DFT results

formula, space group, system, theory, remark, result
indium aluminum antimonide InAlSb2, "P-4m2, No. 115", -, GGA-PBEsol, -, atomic volume 31.6 Å³ per atom
intermetallic BaCaCd2Ag2, "P-3m1, No. 164", -, r²SCAN, doubtful, ωp ∥ c 2.818 eV
intermetallic V2Mn, "I4/mmm, No. 139", under biaxial strain of -1% in the (110) plane, r2SCAN+rVV10, -, atomic volume 11.9 Å³ per atom
AlAu2Cu9, P-3m1, -, r2SCAN+SOC, -, formation energy from the elements -0.08 eV/atom